Mg2Ba2As2O (C2/m) by HSE → calculated Eg (direct) 1.89 eV, bandgap calculated with spin–orbit coupling (SOC) 1.85 eV
SnTl3Na3O8 (R-3m) by r2SCAN shifted to the HSE06 gap → long-wavelength index of refraction 2.03, high-frequency dielectric constant 4.14, real part of the complex refractive index at 589 nm 2.13, Δn(λ → ∞) 0.148, Δn(589 nm) 0.168, direct absorption onset at α = 1 μm⁻¹ 2.88 eV
Ni2CeSi2 (I4/mmm) by r²SCAN → occupation n_5d per Ce atom 2.6, DOS-weighted average of E − EF over occupied Ce 5d states -2.84 eV, occupation n_4f per Ce atom 1.0, DOS-weighted average of E − EF over occupied Ce 4f states -0.70 eV, occupation n_3d per Ni atom 8.9, DOS-weighted average of E − EF over occupied Ni 3d states -2.22 eV
IrRhMg4La2 (Amm2) by r²SCAN → avg. Bader vol. (La) 25.8 Å³, avg. Bader vol. (Mg) 11.7 Å³, avg. Bader vol. (Rh) 41.3 Å³, avg. Bader vol. (Ir) 43.9 Å³
Ca2SrBa (F-43m) by r²SCAN (remark: metallic, and in good metals electrons carry most of the heat) → Pugh's ratio B/G 1.53, longitudinal sound velocity vL 3.15 km s⁻¹, S-wave velocity VS 1.86 km s⁻¹, Debye sound velocity vD 2.06 km s⁻¹, characteristic Debye temperature Θ 166 K, minimum phonon thermal conductivity 0.28 W/(m·K)
Be2BO3Cl (R-3c) by r²SCAN → average QTAIM charge of Be 1.76 e, average QTAIM charge of B 2.44 e, average QTAIM charge of O -1.70 e, average QTAIM charge of Cl -0.86 e
C6H8N6 (C2/c) by r2SCAN + spin-orbit coupling → r2SCAN band gap with spin-orbit coupling 3.77 eV
Na2Si2O5 (P2_1/c) by r²SCAN → G 36.5 GPa, elastic modulus 87.9 GPa, Poisson's coefficient ν 0.20, ρ_calc 2.60 g/cc, bulk modulus B 48.8 GPa, universal elastic anisotropy index 0.45; vs experiment: density = 2.48 g/cm³ (natrosilite (β), measured specific gravity); Na2Si2O5 (amorphous): shear modulus = 22.9 GPa, Young's modulus = 60.3 GPa
BiYbSr2Li3Sb2 (Amm2) by r2SCAN+rVV10 → magnitude of the Bi quadrupole coupling constant 44.0 MHz, highest nuclear quadrupole resonance frequency of bismuth 6.82 MHz, main component Vzz of the EFG tensor at Sb -4.89 ×10²¹ V/m², EFG asymmetry (Sb) 0.23, magnitude of the Sb quadrupole coupling constant 64.2 MHz, highest nuclear quadrupole resonance frequency of antimony 19.1 MHz
CrP5O15 (Pc) by HSE → calculated Eg (direct) 1.68 eV
Co4Cu3O12 (Im-3) by r2SCAN+U → absorptive part of the interband relative permittivity at 3 eV 10, absorptive part of the interband relative permittivity at 5 eV 6.3
Ag2IrBa6 (P2_1/c) by r²SCAN → shortest Ba–Ir distance 2.99 angstrom, shortest Ba–Ag distance 3.42 angstrom
Sn4Pd2La3 (C2/m) by r²SCAN → N(EF) 0.49 per eV per atom
LaCoHf2N4 (Cmcm) by r²SCAN → elastic constant C44 97.6 GPa, elastic constant C55 106 GPa, elastic constant C66 113 GPa
HfTa(PO4)3 (R3c) by r²SCAN → Pugh's ratio B/G 2.32, longitudinal sound velocity vL 6.09 km s⁻¹, S-wave velocity VS 3.19 km s⁻¹, Debye sound velocity vD 3.56 km s⁻¹, characteristic Debye temperature Θ 433 K, minimum phonon thermal conductivity 1.2 W/(m·K)
CoFe (Cm) by r²SCAN → net magnetization 2.35 μB/atom; vs experiment: CoFe (ordered CsCl type, Pm-3m): saturation moment per atom = 2.5 μB (298 K, atomically ordered, approximate value)
ScMg2Au8 (C2/m) by r²SCAN → average QTAIM charge of Sc 1.72 e, average QTAIM charge of Mg 1.64 e, average QTAIM charge of Au -0.62 e
CoBaO2Cl (Cmcm) by r2SCAN+U shifted to the HSE06 gap → refractive index na at 589 nm 1.92, index of refraction for b-polarized light (589 nm) 1.69, c-axis refractive index at 589 nm 2.01
Sn4Y3Ca3 (Amm2) by r²SCAN → N(EF) 0.51 per eV per atom
CsKCl6 (P2/m) by r2SCAN+rVV10 → avg. Bader vol. (Cs) 34.6 Å³, avg. Bader vol. (K) 22.4 Å³, avg. Bader vol. (Cl) 28.4 Å³
Al2PdFe2B2 (Cmmm) by r²SCAN (remark: metallic, and in good metals electrons carry most of the heat) → Pugh's ratio B/G 1.81, longitudinal sound velocity vL 7.25 km s⁻¹, S-wave velocity VS 4.09 km s⁻¹, Debye sound velocity vD 4.55 km s⁻¹, characteristic Debye temperature Θ 617 K, minimum phonon thermal conductivity 1.8 W/(m·K)
Ga5Pt2Y4 (P2/m) by r²SCAN → average QTAIM charge of Y 1.65 e, average QTAIM charge of Pt -1.62 e, average QTAIM charge of Ga -0.67 e
C3H10CdCl3N (Pnma) by r2SCAN+rVV10 → elastic constant C44 7.9 GPa, elastic constant C55 7.1 GPa, elastic constant C66 5.7 GPa
Ag3Pd6Mn (P2_1/m) by r²SCAN → Drude plasma frequency 3.33 eV, √⟨v_F²⟩ 4.06 ×10⁵ m/s, λ × ρ0 21.5 ×10⁻¹⁶ Ω m², minimum plasma frequency 3.03 eV, maximum Drude plasma frequency 3.85 eV, product of resistivity and electron mean free path along the most favourable axis 16.9 ×10⁻¹⁶ Ω m²